Calculated properties

* wurtzite CdS, substitutional tin on the sulfur site: r2SCAN+rVV10 (remark: the spin is unsure; this charge state isn't settled) μ_Sn in the PAW sphere at defect charge state q = +1 0.84 μ_B, μ_Sn in the PAW sphere at defect charge state q = 0 0.54 μ_B, μ_Sn in the PAW sphere at defect charge state q = -1 0.27 μ_B
* alpha-As2Se3, substitutional tin on the selenium site, site 4e (2 × As, mean bond length 2.41 Å): r2SCAN+rVV10 μ_Sn in the PAW sphere at defect charge state q = -1 0.03 μ_B